Simulation summary

Task: estimate the DD-PBE0 on HSE06 geometries result for Mn incorporated on the Ga sublattice paired with In incorporated on the Ga sublattice in hexagonal gallium nitride (charge state 0, S = 2, approximately Cs symmetry).
Answer: total spin-up minus spin-down population of the Ga atoms 0.11 electrons, total spin-up minus spin-down population of the In atoms 0.00 electrons, total spin-up minus spin-down population of the Mn atoms 3.74 electrons and total spin-up minus spin-down population of the N atoms 0.15 electrons

Task: estimate the HSE06 result for Ge on Ga's site next to Ti on Ga's site in β-Ga2O3 in C2/m (charge +1, spin 1/2, on the Ga site with 4 O at a mean 1.84 Å and the Ga site with 6 O at a mean 2.00 Å, about C1 symmetry).
Answer: total spin-up minus spin-down population of the Ga atoms 0.02 electrons, total spin-up minus spin-down population of the Ge atoms 0.00 electrons, total spin-up minus spin-down population of the O atoms 0.08 electrons and total spin-up minus spin-down population of the Ti atoms 0.90 electrons